Q: What does r2SCAN give for h-LiBH₄?
A: The mean electronic permittivity is 2.36.

Q: What does r2SCAN give for Ba3CaSn2O6 (P-3m1)?
A: The mean electronic permittivity is 4.52.

Task: estimate the r2SCAN result for Al₂Te₂IBr (Cm).
Answer: mean electronic permittivity 4.40, mean static permittivity 6.0, mean polar phonon 25 meV and mean phonon 20 meV

Task: estimate the r2SCAN+rVV10 and r2SCAN result for the magnesium mercury telluride MgHgTe₂ (P3m1).
Answer: mean electronic permittivity 8.17

Q: What does r2SCAN give for the bismuth tungsten oxide Bi₂WO₆ (Aea2)?
A: The mean electronic permittivity is 5.66.

Task: estimate the r2SCAN result for Ca₃SiO (Imma).
Answer: mean electronic permittivity 14.27

Q: What does r2SCAN give for Bi2Cu2O2TeS (P4mm)?
A: The mean electronic permittivity is 13.20.

Task: estimate the r2SCAN result for strontium ye'elimite (Sr₄Al₆O₁₂(SO₄)) (I-43m).
Answer: mean electronic permittivity 2.52

Q: What does r2SCAN give for the potassium neodymium palladium oxide KNdPdO₃ (C2/m)?
A: The mean electronic permittivity is 5.10, the mean static permittivity is 12.8, the mean polar phonon is 46 meV and the mean phonon is 33 meV.

Q: What does r2SCAN+rVV10 and r2SCAN give for Ga₄SnSb₂Se (I-42m)?
A: The mean electronic permittivity is 15.45.

Q: What does r2SCAN+rVV10 and r2SCAN give for Ag₂CdGeTe₄ (I-4)?
A: The mean electronic permittivity is 11.70.

Q: What does r2SCAN give for the tungsten oxide WO₃ (Pbcm)?
A: The mean electronic permittivity is 5.15.
Measurements on WO3 (P21/c) find an electronic permittivity of 5 (300 K).